{"formula": "amorphous gallium zinc oxide with an atomic Ga:Zn ratio of 1:5", "case": "O atom (neighbours Zn at 1.93 Å (which has 4 O), Zn at 1.95 Å (3 O), Ga at 1.96 Å (4 O), Zn at 1.97 Å (4 O); 2.86 Å from the defect) at an O vacancy (charge +2; the missing O was bonded to 4 Zn; nearest metals Zn at 2.4 Å, Zn at 2.5 Å, Zn at 2.5 Å, Zn at 2.7 Å and Zn at 3.6 Å)", "xc": "LAK with a full core hole on r²SCAN geometries", "remark": "such values missed their lab check; a learned potential made the glass", "ΔE_onset (O K-edge XAS, relative to the same atom without the defect) [eV]": -0.31, "ΔE_centroid (O K-edge XAS, relative to the same atom without the defect) [eV]": 0.01}
{"formula": "a-InGaZnO (In:Ga:Zn = 1:1:2)", "case": "O atom (neighbours Ga at 1.85 Å (which has 4 O), Zn at 1.92 Å (5 O), In at 2.04 Å (5 O); 3.28 Å from the defect) at an O vacancy (charge 0; the missing O was bonded to 1 In, 1 Ga and 2 Zn; nearest metals Ga at 1.6 Å, In at 1.6 Å, Zn at 2.7 Å, Zn at 2.9 Å and Ga at 3.1 Å)", "xc": "r²SCAN with half a core hole", "remark": "such values missed their lab check; a learned potential made the glass", "ΔE_onset (O K-edge XAS, relative to the same atom without the defect) [eV]": -0.10, "ΔE_centroid (O K-edge XAS, relative to the same atom without the defect) [eV]": 0.40}
{"formula": "amorphous indium zinc oxide with an atomic In:Zn ratio of 1:2", "case": "O atom (neighbours Zn at 1.92 Å (which has 4 O), Zn at 1.97 Å (4 O), Zn at 1.99 Å (4 O), In at 2.22 Å (6 O); 3.55 Å from the defect) at an O vacancy (charge 0; the missing O was bonded to 4 Zn; nearest metals Zn at 1.6 Å, Zn at 1.7 Å, Zn at 1.8 Å, Zn at 2.4 Å and Zn at 3.4 Å)", "xc": "r²SCAN with half a core hole", "remark": "such values missed their lab check; a learned potential made the glass", "ΔE_onset (O K-edge XAS, relative to the same atom without the defect) [eV]": -0.01, "ΔE_centroid (O K-edge XAS, relative to the same atom without the defect) [eV]": 0.09}
{"formula": "amorphous gallium zinc oxide with an atomic Ga:Zn ratio of 1:2", "case": "O atom (neighbours Zn at 1.91 Å (which has 4 O), Zn at 1.96 Å (3 O), Zn at 2.00 Å (4 O), Zn at 2.14 Å (4 O); 2.91 Å from the defect) at an O vacancy (charge +2; the missing O was bonded to 3 Zn; nearest metals Zn at 1.8 Å, Zn at 1.9 Å, Ga at 3.0 Å, Ga at 3.1 Å and Ga at 3.2 Å)", "xc": "r²SCAN with a full core hole", "remark": "such values missed their lab check; a learned potential made the glass; includes a lasting rearrangement of the glass", "ΔE_onset (O K-edge XAS, relative to the same atom without the defect) [eV]": 0.41, "ΔE_centroid (O K-edge XAS, relative to the same atom without the defect) [eV]": 0.24}
{"formula": "amorphous In-Ga-Zn oxide (In:Ga:Zn = 3:2:1)", "case": "O atom (neighbours Ga at 1.81 Å (which has 4 O), Zn at 2.06 Å (5 O), In at 2.23 Å (6 O), In at 2.31 Å (6 O); 2.72 Å from the defect) at an O vacancy (charge +2; the missing O was bonded to 1 In, 2 Ga and 1 Zn; nearest metals Zn at 2.4 Å, Ga at 2.5 Å, In at 2.8 Å, Ga at 2.9 Å and Ga at 3.5 Å)", "xc": "r²SCAN with half a core hole", "remark": "such values missed their lab check; a learned potential made the glass", "ΔE_onset (O K-edge XAS, relative to the same atom without the defect) [eV]": -0.02, "ΔE_centroid (O K-edge XAS, relative to the same atom without the defect) [eV]": -0.09}
{"formula": "amorphous gallium zinc oxide with an atomic Ga:Zn ratio of 5:1", "case": "O atom (of a hydroxyl; neighbours Ga at 1.84 Å (which has 4 O), Ga at 1.95 Å (5 O); H at 0.977 Å; 0.98 Å from the defect) at interstitial H (charge +1; as a hydroxyl; nearest metals Ga at 2.4 Å, Ga at 2.4 Å, Ga at 2.8 Å, Zn at 2.9 Å and Ga at 3.0 Å)", "xc": "LAK with a full core hole on r²SCAN geometries", "remark": "such values missed their lab check; a learned potential made the glass", "ΔE_onset (O K-edge XAS, relative to the same atom without the defect) [eV]": 3.09, "ΔE_centroid (O K-edge XAS, relative to the same atom without the defect) [eV]": 1.31}
{"formula": "low-density a-InGaZnO4 (ρ = 5.53 g/cm³)", "case": "O atom (neighbours Ga at 1.81 Å (which has 5 O), Zn at 1.92 Å (4 O), Zn at 1.93 Å (4 O); 3.36 Å from the defect) at an O vacancy (charge 0; the missing O was bonded to 2 In and 1 Ga; nearest metals Ga at 1.2 Å, In at 1.8 Å, In at 2.6 Å, Ga at 3.3 Å and Zn at 3.6 Å)", "xc": "r²SCAN with a full core hole", "remark": "such values missed their lab check; a learned potential made the glass", "ΔE_onset (O K-edge XAS, relative to the same atom without the defect) [eV]": 0.25, "ΔE_centroid (O K-edge XAS, relative to the same atom without the defect) [eV]": 0.15}
{"formula": "amorphous gallium zinc oxide with an atomic Ga:Zn ratio of 2:1", "case": "O atom (of a hydroxyl; neighbours Ga at 1.89 Å (which has 4 O), Ga at 2.14 Å (5 O); H at 0.979 Å; 0.98 Å from the defect) at interstitial H (charge +1; as a hydroxyl; nearest metals Ga at 2.3 Å, Ga at 2.6 Å, Ga at 2.7 Å, Ga at 3.1 Å and Ga at 3.3 Å)", "xc": "r²SCAN with half a core hole", "remark": "such values missed their lab check; a learned potential made the glass; includes a lasting rearrangement of the glass", "ΔE_onset (O K-edge XAS, relative to the same atom without the defect) [eV]": 1.24, "ΔE_centroid (O K-edge XAS, relative to the same atom without the defect) [eV]": 1.01}
{"formula": "a-InGaZnO (In:Ga:Zn = 1:3:2)", "case": "O atom (neighbours Ga at 1.82 Å (which has 4 O), Ga at 1.88 Å (4 O), Zn at 1.96 Å (3 O); 2.97 Å from the defect) at an O vacancy (charge 0; the missing O was bonded to 1 In and 2 Zn; nearest metals Zn at 1.8 Å, In at 1.8 Å, Zn at 1.8 Å, In at 3.4 Å and In at 3.4 Å)", "xc": "r²SCAN with half a core hole", "remark": "such values missed their lab check; a learned potential made the glass", "ΔE_onset (O K-edge XAS, relative to the same atom without the defect) [eV]": -0.37, "ΔE_centroid (O K-edge XAS, relative to the same atom without the defect) [eV]": -0.03}
{"formula": "a-InGaZnO (In:Ga:Zn = 3:1:1)", "case": "O atom (neighbours Ga at 1.87 Å (which has 4 O), In at 2.18 Å (5 O), In at 2.26 Å (3 O), In at 2.34 Å (6 O); 2.45 Å from the defect) at an O vacancy (charge 0; the missing O was bonded to 2 In and 1 Ga; nearest metals In at 1.4 Å, Ga at 1.8 Å, In at 2.9 Å, In at 3.3 Å and Zn at 3.5 Å)", "xc": "LAK with a full core hole on r²SCAN geometries", "remark": "such values missed their lab check; a learned potential made the glass; includes a lasting rearrangement of the glass", "ΔE_onset (O K-edge XAS, relative to the same atom without the defect) [eV]": 0.19, "ΔE_centroid (O K-edge XAS, relative to the same atom without the defect) [eV]": -0.04}
{"formula": "amorphous In-Ga oxide (In:Ga = 1:1)", "case": "O atom (neighbours Ga at 1.89 Å (which has 4 O), Ga at 1.93 Å (4 O), Ga at 1.94 Å (4 O); 2.34 Å from the defect) at an O vacancy (charge 0; the missing O was bonded to 2 In and 2 Ga; nearest metals In at 2.0 Å, Ga at 2.0 Å, Ga at 2.4 Å, In at 2.9 Å and In at 3.4 Å)", "xc": "r²SCAN with a full core hole", "remark": "such values missed their lab check; a learned potential made the glass", "ΔE_onset (O K-edge XAS, relative to the same atom without the defect) [eV]": -0.13, "ΔE_centroid (O K-edge XAS, relative to the same atom without the defect) [eV]": -0.58}
{"formula": "amorphous In-Ga oxide (In:Ga = 2:1)", "case": "O atom (of a hydroxyl; neighbours In at 2.17 Å (which has 6 O), In at 2.20 Å (6 O), In at 2.44 Å (6 O); H at 1.020 Å; 1.02 Å from the defect) at interstitial H (charge +1; as a hydroxyl; nearest metals In at 2.5 Å, In at 2.6 Å, In at 2.8 Å, Ga at 2.8 Å and In at 3.1 Å)", "xc": "r²SCAN with half a core hole", "remark": "such values missed their lab check; a learned potential made the glass", "ΔE_onset (O K-edge XAS, relative to the same atom without the defect) [eV]": 1.91, "ΔE_centroid (O K-edge XAS, relative to the same atom without the defect) [eV]": 1.37}
{"formula": "a-InGaZnO (In:Ga:Zn = 1:4:1)", "case": "O atom (neighbours Ga at 1.91 Å (which has 5 O), In at 2.06 Å (5 O), In at 2.15 Å (5 O); 3.54 Å from the defect) at an O vacancy (charge 0; the missing O was bonded to 1 In, 2 Ga and 1 Zn; nearest metals Ga at 1.5 Å, Zn at 1.8 Å, In at 2.3 Å, Ga at 2.8 Å and Zn at 3.1 Å)", "xc": "r²SCAN with a full core hole", "remark": "such values missed their lab check; a learned potential made the glass", "ΔE_onset (O K-edge XAS, relative to the same atom without the defect) [eV]": -0.39, "ΔE_centroid (O K-edge XAS, relative to the same atom without the defect) [eV]": 0.34}
{"formula": "amorphous In-Ga oxide (In:Ga = 1:5)", "case": "O atom (of a hydroxyl; neighbours Ga at 1.83 Å (which has 4 O), Ga at 2.07 Å (5 O); H at 0.983 Å; 0.98 Å from the defect) at interstitial H (charge +1; as a hydroxyl; nearest metals Ga at 2.3 Å, Ga at 2.6 Å, Ga at 2.6 Å, Ga at 2.7 Å and Ga at 2.9 Å)", "xc": "LAK with a full core hole on r²SCAN geometries", "remark": "such values missed their lab check; a learned potential made the glass", "ΔE_onset (O K-edge XAS, relative to the same atom without the defect) [eV]": 2.06, "ΔE_centroid (O K-edge XAS, relative to the same atom without the defect) [eV]": 0.76}